Simulation summary

the reaction NH3* → NH2* + H* on Mo(110) precovered with 7.1 F per nm² (1.12 nm² cell) was studied in optB88-vdW//rev-vdW-DF2 (remark: not checked against measurements), where its reaction energy relative to isolated adsorbed species, without coadsorbate interactions equals -0.29 eV.
the elementary step RuHF4* + * → RuF4* + H* on Ru(0001) was studied in rev-vdW-DF2 (remark: this method puts whole depositions too far uphill), where its reaction energy relative to isolated adsorbed species, without coadsorbate interactions equals -0.36 eV.